Simulation summary

With PBEsol ΔSCF on r2SCAN+rVV10 geometries, we obtain for a surface Zn atom (bonded to 3 O, and to N of the adsorbate; 1.2 Å below the adsorbate-free surface's top heavy atom) beside the adsorbed product of the step O-H* + Sn(NMe2)4 → O-Sn(NMe2)3* + HNMe2 on hydroxyl-covered wurtzite-type ZnO(0001) bearing 5.6 bridge-bonded OH groups per square nanometer (adsorbed at a surface density of 0.92 × 10¹⁴ per cm²) (remark: its lab check passed, but had no case like this; the slab has an unscreened polarization field; the slab's own field lowers the top's lines by roughly 0.2 eV against the substrate's; the product may have lower forms) a core-level Zn 2p3/2 binding-energy shift (relative to the substrate's own line) of 0.12 eV.
With r2SCAN ΔSCF on r2SCAN+rVV10 geometries, we obtain for a surface Zn atom (bonded to 3 O, and to O of the adsorbate; 1.1 Å below the adsorbate-free surface's top heavy atom) beside the adsorbed product of the step O-ZnEt* + H2O → O-Zn(OH)* + C2H6 (earlier: ZnEt2 binds at O-H and loses Et as C2H6) on amorphous InGaZnO4 with 6.9 OH per nm² (coverage 0.86 per nm²) (remark: its lab check passed, but had no case like this; one small patch, and a learned potential made the glass; the surface is metastable, as it has a lower form; the product may have lower forms) a core-level Zn 2p3/2 binding-energy shift (relative to the substrate's own line) of 0.36 eV, an initial-state part of the Zn 2p3/2 shift (relative to the substrate's own line) of -0.09 eV and a final-state (screening) part of the Zn 2p3/2 shift (relative to the substrate's own line) of 0.45 eV.